Simulation summary

| compound | space group | theory | remark | result |
|---|---|---|---|---|
| Ga5Sb3Se3 | Pmm2 | PET-OMat-S (machine-learned potential) | - | G_Hill 19.14 GPa; E_VRH 47.63 GPa; maximum zone-centre phonon frequency ω_max of the modelled cell 257.4 cm-1; Poisson's ratio from the Hill-averaged bulk and shear moduli 0.244; longitudinal acoustic velocity (polycrystalline average) 3.407 km/s; S-wave velocity of the polycrystalline material 1.982 km/s |
| PtAuCuIn | I-4m2 | PET-OMat-S (machine-learned potential) | - | G_Hill 30.29 GPa; E_VRH 84.83 GPa; elastic constant C11 163.9 GPa; elastic constant C12 132.8 GPa; elastic constant C13 126.0 GPa; elastic constant C33 176.0 GPa |
| K3RbLi4Te4 | I4mm | PBEsol | - | G_Hill 12.06 GPa; E_VRH 30.28 GPa; maximum zone-centre phonon frequency ω_max of the modelled cell 330.7 cm-1; mixing energy relative to RbLiTe and KLiTe in the P4/nmm structure 2.050 meV/atom; Poisson's ratio from the Hill-averaged bulk and shear moduli 0.255; longitudinal acoustic velocity (polycrystalline average) 3.258 km/s |
| Ir2Ni8Zn | C2/m | SevenNet-0 (machine-learned potential) | - | G_Hill 61.86 GPa; E_VRH 170.3 GPa; Poisson's ratio from the Hill-averaged bulk and shear moduli 0.377; longitudinal acoustic velocity (polycrystalline average) 5.144 km/s; S-wave velocity of the polycrystalline material 2.288 km/s; Debye temperature from elastic constants 338.1 K |
| W3Se5Te | Cm | PET-OMat-S+D3(BJ) (machine-learned potential) | - | G_Hill 32.54 GPa; E_VRH 81.12 GPa; maximum zone-centre phonon frequency ω_max of the modelled cell 293.7 cm-1; Poisson's ratio from the Hill-averaged bulk and shear moduli 0.246 |
| Ge2Te3S | C2 | MACE-MPA-0 (machine-learned potential) | doubtful: it relaxed to a cell whose proportions differ from the given one's by over 8% | G_Hill 8.09 GPa; E_VRH 20.97 GPa; maximum zone-centre phonon frequency ω_max of the modelled cell 330.4 cm-1; mixing energy relative to GeS2 and GeTe2 in the I-42d structure 0.416 meV/atom; Poisson's ratio from the Hill-averaged bulk and shear moduli 0.296; longitudinal acoustic velocity (polycrystalline average) 2.445 km/s |
| Cs3KAg2As2 | Pm | PBEsol | - | G_Hill 7.74 GPa; E_VRH 20.44 GPa; Poisson's ratio from the Hill-averaged bulk and shear moduli 0.320; longitudinal acoustic velocity (polycrystalline average) 2.434 km/s; S-wave velocity of the polycrystalline material 1.252 km/s; Debye temperature from elastic constants 129.2 K |
| Mo2Co3Pt4 | C2/m | EAM (force field) | - | G_Hill 54.55 GPa; E_VRH 151.3 GPa; maximum zone-centre phonon frequency ω_max of the modelled cell 236.4 cm-1; Poisson's ratio from the Hill-averaged bulk and shear moduli 0.387; longitudinal acoustic velocity (polycrystalline average) 4.378 km/s; S-wave velocity of the polycrystalline material 1.882 km/s |
| Co5GaBC | Imm2 | MACE-MPA-0 (machine-learned potential) | - | G_Hill 84.42 GPa; E_VRH 223.0 GPa; maximum zone-centre phonon frequency ω_max of the modelled cell 568.3 cm-1; mixing energy relative to Co5GaB2 and Co5GaC2 in the Immm structure -17.12 meV/atom; Poisson's ratio from the Hill-averaged bulk and shear moduli 0.321; longitudinal acoustic velocity (polycrystalline average) 6.183 km/s |
| BaSrCa2Sb2O | Imm2 | HSE06 | - | G_Hill 24.84 GPa; E_VRH 61.05 GPa; mixing energy relative to BaSr3Sb2O and BaCa3Sb2O in the I4mm structure 32.75 meV/atom; Poisson's ratio from the Hill-averaged bulk and shear moduli 0.229; longitudinal acoustic velocity (polycrystalline average) 3.971 km/s; S-wave velocity of the polycrystalline material 2.355 km/s |
| Pt4AlGa | Pmc21 | SevenNet-l3i5 (machine-learned potential) | - | G_Hill 38.33 GPa; E_VRH 107.9 GPa; maximum zone-centre phonon frequency ω_max of the modelled cell 387.3 cm-1; Poisson's ratio from the Hill-averaged bulk and shear moduli 0.408; longitudinal acoustic velocity (polycrystalline average) 3.927 km/s; S-wave velocity of the polycrystalline material 1.551 km/s |
| CuAg3Zn2Zr2Se8 | C2 | PET-OMat-S (machine-learned potential) | - | G_Hill 11.78 GPa; E_VRH 32.73 GPa; maximum zone-centre phonon frequency ω_max of the modelled cell 255.9 cm-1; mixing energy relative to Cu2ZnZrSe4 and Ag2ZnZrSe4 in the Fmm2 structure 2.573 meV/atom; Poisson's ratio from the Hill-averaged bulk and shear moduli 0.389; longitudinal acoustic velocity (polycrystalline average) 3.499 km/s |
| CsCaSbCl6 | P312 | MACE-MPA-0 (machine-learned potential) | - | G_Hill 4.40 GPa; E_VRH 11.34 GPa; elastic constant C11 20.12 GPa; elastic constant C12 9.49 GPa; elastic constant C13 4.51 GPa; elastic constant C33 10.20 GPa |
| Zr3Ti3Ta2N2 | Fmmm | SevenNet-l3i5 (machine-learned potential) | - | G_Hill 37.69 GPa; E_VRH 103.4 GPa; maximum zone-centre phonon frequency ω_max of the modelled cell 611.9 cm-1; Poisson's ratio from the Hill-averaged bulk and shear moduli 0.371; longitudinal acoustic velocity (polycrystalline average) 4.790 km/s; S-wave velocity of the polycrystalline material 2.167 km/s |
| CdPb3Ta4O14 | R-3m | MACE-MPA-0+D3(BJ) (machine-learned potential) | - | G_Hill 83.73 GPa; E_VRH 216.5 GPa; maximum zone-centre phonon frequency ω_max of the modelled cell 853.7 cm-1; mixing energy relative to Pb2Ta2O7 and Cd2Ta2O7 in the Fd-3m structure -20.11 meV/atom; Poisson's ratio from the Hill-averaged bulk and shear moduli 0.293; longitudinal acoustic velocity (polycrystalline average) 5.585 km/s |
| HfNb2TiO8 | Cmm2 | MACE-MPA-0 (machine-learned potential) | - | G_Hill 73.76 GPa; E_VRH 196.6 GPa; Poisson's ratio from the Hill-averaged bulk and shear moduli 0.333; longitudinal acoustic velocity (polycrystalline average) 6.887 km/s; S-wave velocity of the polycrystalline material 3.449 km/s; Debye temperature from elastic constants 502.4 K |
| Mg8Au3Bi2 | Cmmm | SevenNet-l3i5 (machine-learned potential) | - | G_Hill 14.23 GPa; E_VRH 38.41 GPa; Poisson's ratio from the Hill-averaged bulk and shear moduli 0.350; longitudinal acoustic velocity (polycrystalline average) 3.125 km/s; S-wave velocity of the polycrystalline material 1.501 km/s; Debye temperature from elastic constants 173.4 K |
| TiIr2In | I4/mmm | PET-OMat-S (machine-learned potential) | - | G_Hill 79.96 GPa; E_VRH 212.4 GPa; elastic constant C11 269.7 GPa; elastic constant C12 163.8 GPa; elastic constant C13 175.9 GPa; elastic constant C33 284.5 GPa |
| Ag6Cu | Immm | EAM (force field) | - | G_Hill 32.96 GPa; E_VRH 89.97 GPa; Poisson's ratio from the Hill-averaged bulk and shear moduli 0.365; longitudinal acoustic velocity (polycrystalline average) 3.892 km/s; S-wave velocity of the polycrystalline material 1.796 km/s; Debye temperature from elastic constants 236.6 K |
| Ti2Rh2AsP | P-4m2 | LDA | - | G_Hill 63.76 GPa; E_VRH 172.1 GPa; Poisson's ratio from the Hill-averaged bulk and shear moduli 0.350; longitudinal acoustic velocity (polycrystalline average) 6.181 km/s; S-wave velocity of the polycrystalline material 2.973 km/s; Debye temperature from elastic constants 398.0 K |
| VCo3Se4 | P-43m | PET-OMat-S (machine-learned potential) | - | G_Hill 6.64 GPa; E_VRH 18.68 GPa; elastic constant C11 52.78 GPa; elastic constant C12 23.82 GPa; elastic constant C44 3.70 GPa; Poisson's ratio from the Hill-averaged bulk and shear moduli 0.407 |
| Zr4Pt4Si3Ge | Pm | PET-OMat-S (machine-learned potential) | - | G_Hill 88.51 GPa; E_VRH 227.4 GPa; maximum zone-centre phonon frequency ω_max of the modelled cell 365.5 cm-1; mixing energy relative to ZrPtSi and ZrPtGe in the Pnma structure -1.892 meV/atom; Poisson's ratio from the Hill-averaged bulk and shear moduli 0.285; longitudinal acoustic velocity (polycrystalline average) 5.229 km/s |
| Ti2Ni-type Hf2Pt | - | PBEsol | - | G_Hill 54.58 GPa; E_VRH 146.7 GPa; elastic constant C11 234.2 GPa; elastic constant C12 118.3 GPa; elastic constant C44 52.42 GPa |
| KNa5P2 | P-6m2 | PBEsol | - | G_Hill 6.59 GPa; E_VRH 18.02 GPa; maximum zone-centre phonon frequency ω_max of the modelled cell 245.1 cm-1; Poisson's ratio from the Hill-averaged bulk and shear moduli 0.367 |